First-principles data

Within r2SCAN on r2SCAN+rVV10 geometries, an unsupported (001) nanosheet comprising 6 cationic layers of m-HfO2 (P21/c) (2×1 cell, bare, doped with 1 Si for Hf per 53 Å² cell, dopants in the outermost cation layer) (remark: the same calculation in r2SCAN+rVV10 missed its lab check; includes a lasting rearrangement of the host) is found to have a segregation energy from the film's middle (negative if favorable) of -2.077 eV per Si.